Computed values

1. ZrSiC2 (Pmn21): PET-OMAD-S (machine-learned potential) lowest zone-center optical phonon frequency (negative if imaginary) 143.5 cm^-1
2. Pt2CuAl (Cmmm): DFT-LDA lowest zone-center optical phonon frequency (negative if imaginary) -30.33 cm^-1
3. Ba2OsBiO6 (R-3), +1.5% uniaxial strain along [1-100]: DFT (r2SCAN) (remark: not the ground state) lowest zone-center optical phonon frequency (negative if imaginary) 56.73 cm^-1
4. Ca2La4CoNi3 (Cm): PET-OMat-S (machine-learned potential) lowest zone-center optical phonon frequency (negative if imaginary) 51.19 cm^-1
5. RbMg4P2Bi (P4/mmm): DFT (r2SCAN) lowest zone-center optical phonon frequency (negative if imaginary) 24.40 cm^-1, mean κ_lat (T = 300 K) 1.457 W m⁻¹ K⁻¹, lattice thermal conductivity perpendicular to the c axis at 300 K 1.992 W m⁻¹ K⁻¹, c-axis κ_lat at 300 K 0.386 W m⁻¹ K⁻¹, average κL at 300 K (isotopically pure) 1.500 W m⁻¹ K⁻¹
6. Au3Zn2Al (Cmmm), under an applied pressure of 7.5 GPa: hybrid DFT (HSE06) lowest zone-center optical phonon frequency (negative if imaginary) 20.70 cm^-1
7. LaY4Cd (P4/mmm): SevenNet-0 (machine-learned potential) lowest zone-center optical phonon frequency (negative if imaginary) 26.13 cm^-1
8. NaAg4Cl5 (I4/mmm), +1.5% strain along the [001] axis, no transverse cell relaxation: DFT (r2SCAN) lowest zone-center optical phonon frequency (negative if imaginary) 24.12 cm^-1